Computed values

Q: What does PBE give for Fe$_{8}$Co$_{5}$Pd$_{3}$ (Cmm2) ((001) biaxial strain, ε = -1.5%)?
A: The computed band gap is 0.00 eV.

Q: What does LAK give for KAg$_{4}$In$_{6}$ (P-6m2)?
A: The computed band gap is 0.00 eV.

Task: estimate the PBE result for Pd$_{4}$GeHf (P-6m2).
Answer: computed band gap 0.00 eV

Q: What does PBEsol give for HfTa$_{4}$NbC$_{6}$ (P3m1) (uniaxially strained by -1.2% along [11-20])?
A: The computed band gap is 0.00 eV.

Task: estimate the LDA result for AgSi$_{2}$ (I4/mcm).
Answer: computed band gap 0.00 eV

Q: What does r2SCAN+rVV10 give for ZrWS4 (P2/m)?
A: The computed band gap is 0.00 eV.

Task: estimate the PW91 result for CaZn$_{2}$Cu$_{3}$ (Cmmm) (uniaxially strained by +1.5% along [100]).
Answer: computed band gap 0.00 eV

Measurements on Y2O3 (Ia-3) find a band gap of 5.8 eV.
Q: What does GW (G0W0@PBE) give for A-type Y2O3 (P-3m1)?
A: The computed band gap is 5.86 eV.